Calculated properties

InSb₄Te₇ (P-3m1, trigonal) was studied in r2SCAN+rVV10, where its D(E) averaged from about 0.4 eV below to about 0.4 eV above E_F equals 0.233 states/eV per atom.

Within DFT-PBEsol, Sc3Co2Zn (P4/mmm) (spins ferromagnetic) is found to have a D(E) averaged from about 0.4 eV below to about 0.4 eV above E_F of 0.611 states/eV per atom, a spin polarization P close to the Fermi level of 5.63 % and a largest single-site spin moment (m_max) of 0.343 Bohr magnetons.